First-principles data

Li3FeNbO5 (P1, #1); r²SCAN+U; minimum of the donor d character at the valence band edge and the acceptor d character at the conduction band edge 68 %